NaAlTe₂ (Amm2) | PBE+D3(BJ) | density of states N(E) averaged over approximately EF ± 0.4 eV 0.353 states/eV per atom
ScAuSi (P6̄m2), (112̄0) slab, film 8.4 angstroms in thickness | DFT (r2SCAN) | γ_surf 1.6 J m⁻²
HfTiGe₂Si₂ (F222), (110) slab, film 6.5 angstroms in thickness | DFT-PBEsol | work function Φ 4.6 eV
ordered Cd₀.₅Zn₀.₅Cl₂ (C2/m), ultrathin sheet, 1 monolayer | PBE+D3(BJ) | E_form -1.1 eV atom⁻¹